First-principles data

m-ZrO2, B replacing Zr (BZr), charge state -1, B relaxed off-center, resembling an interstitial–vacancy pair; PBEsol; d(B–Zr) for the nearest Zr atom among the neighbours of B and of its original site: 2.55 angstrom; stretching constant k(B–Zr) for the nearest Zr among atoms neighboring B or its starting site: 7.2 eV/Å²; distance r(B–O) to the 4th nearest O (counting atoms neighbouring B or its site before relaxation): 2.60 angstrom; B–O stretching force constant for the 4th nearest O among the neighbors of B and of its initial site: -0.9 eV/Å²; distance r(B–O) to the 5th nearest O (counting atoms neighbouring B or its site before relaxation): 3.13 angstrom; B–O stretching force constant for the 5th nearest O among the neighbors of B and of its initial site: -0.8 eV/Å²